Calculated properties

compound  space group  system  method  formation energy [eV/atom]  measured
MgCaSrP2  Cmc2_1  -  r2SCAN+rVV10  -1.27  -
SnBaCl2F2  P4mm  -  HSE  -2.51  -
ordered Mg0.25Hg0.0625Cd0.5Zn0.1875Te  I-4  -  HSEsol  -0.64  -
AuI3  P2_1/c  -  r2SCAN+rVV10  -0.05  -
K2Si4O9  P-1  -  HSE  -2.75  formation enthalpy = -4315.8 kJ/mol, or -2.982 eV/atom (triclinic, 298 K)
SrPdGe3  I4mm  -  r2SCAN+rVV10  -0.58  -
Ta8W56N  I4mm  no spin  r²SCAN  -0.04  -
ReLa3SrSi5O18  P1  -  r²SCAN  -3.06  -
layered perovskite Ti2La2O7  P2_1  -  r2SCAN+rVV10  -3.70  -
Y8C3O2  C2/m  -  LDA  -1.27  -
Sb4Se2S  R-3m  -  r2SCAN+D4  -0.18  -
Sn2Zr3S8  C2/m  -  r²SCAN  -1.34  -
TiZr3O  Pm-3m  -  r2SCAN+rVV10  -1.18  -
InGaTe  P21/m  -  r2SCAN+rVV10  -0.19  -
Al12FeMn  Amm2  -  r²SCAN  -0.12  -
RhAg24P7Te32  P1  -  r2SCAN+rVV10  0.03  -
SnHgAg2Te2Se2  P1  -  r2SCAN+rVV10  -0.20  -
Mg8HgCd15Se16S8  P1  -  HSEsol  -0.97  -
Ga2BaB2O7  Cmcm  -  r²SCAN  -2.57  -
CrVO4-type InPO4  -  -  HSE  -2.13  -
orthorhombic Mo3Al2O12  -  -  r²SCAN  -2.46  -
Pd4Ti3  Cmcm  -  r²SCAN  -0.59  -
InY  R3m  non-spin-polarized  r²SCAN  -0.55  -
Ba3Pd4Bi4  Immm  -  r2SCAN+rVV10  -0.69  -
Hf4AlN3  P6_3/mmc  -  revTPSS  -1.50  -
SrBa2O3  Immm  -  r2SCAN0  -2.80  -
Si2Te  P-1  -  r2SCAN+D4  0.21  -
In3Y9N2  P-3m1  -  r²SCAN  -0.91  -
Zn15Ge16BiP32  I-4  -  r²SCAN  -0.23  -
Zr12Si3O32PF  P1  non-spin-polarized  r²SCAN  -3.45  -
trirutile NiSb2O6  -  -  r²SCAN  -1.52  -
Zr32C31S  Pm-3m  no spin  r²SCAN  -1.02  -